Simulation summary

According to BEEF-vdW, Ti6PdSn in P-3 (remark: doubtful: it includes the strain energy of another functional's geometry) has an energy relative to the Pm-3 order of -22.07 meV/atom.